| formula | space group | case | functional | remark | result |
|---|---|---|---|---|---|
| monoclinic As3 Nb8 P5 | Cm, monoclinic | (001)-plane biaxial strain: +3% | r²SCAN | doubtful: the average over energy may be far from the value at the Fermi level itself, and can even change the other way | density of states N(E) averaged over approximately EF ± 0.4 eV 0.264 states/eV per atom |
| AuScAg2 | Fm-3m | - | GGA-PBE | without LO-TO splitting | ω_max(Γ) 194 cm⁻¹ |
| cubic Au1 C1 Ti3 | Pm-3m, cubic | - | DFT-LDA | - | density of states N(E) averaged over approximately EF ± 0.2 eV 0.520 states/eV per atom |
| Bi1 Sb3 Se2 Te4 | - | ultrathin sheet, +1.6% in-plane uniaxial strain perpendicular to the shortest lattice vector | HSE | - | computed minimum direct energy gap 1.250 eV |